DFT-r2SCAN run on ilmenite-type PbCaO3(0001) slab (R-3), against: water finished: semi-local DFT ionization potential (IP) = 4.71 eV, χ (semilocal DFT) = 2.63 eV
DFT-r2SCAN run on HfCaN2(10-14) slab (R-3m), against: water finished: semi-local DFT ionization potential (IP) = 3.46 eV, χ (semilocal DFT) = 2.60 eV
DFT-r2SCAN run on Cs2NiO2 (I4/mmm), (001) surface, against: water finished: semi-local DFT ionization potential (IP) = 3.21 eV, χ (semilocal DFT) = 1.04 eV